zinc-blende InP (space group F-43m), (110) surface, 16.6 Å film
functional: HSE06@PBE
ionization energy: 5.56 eV
measured: ionisation energy 5.68 eV (single crystal, (110) face, photoelectric threshold)

SnSiC₂ (space group P3m1, #156), neutral C vacancy (VC) (next to 1 Si and 3 Sn), 36-atom cell
functional: PBEsol
average outward displacement of the defect's nearest neighbors: -0.102 Å
maximum host-atom displacement: 0.160 Å